First-principles data

## Ga2V3S6 [P-3m1]
HSE06 results
calculated band-gap energy: 1.35 eV

## RuV₂O₆ [P2₁/c]
r²SCAN+U results
formation energy from the elements: -2.06 eV atom⁻¹

## GeSe₄ [P4̄]
r²SCAN+rVV10 results
mean atomic volume: 26.8 Å³/atom

## HoCCl₆ [P6₃/m]
r²SCAN+rVV10 results
formation energy from the elements: -1.26 eV atom⁻¹